| compound | space group | method | bulk modulus [GPa] |
|---|---|---|---|
| MgV3O8 | P21/c, #14 | r2SCAN+U | 104 |
| Y5Hf3N8 | R-3m, #166 | r2SCAN+rVV10 | 213 |
| Ni4GaSb3 | Pmm2 | r²SCAN | 131 |
| Pd19Tl5 | Pmm2 | r²SCAN | 151 |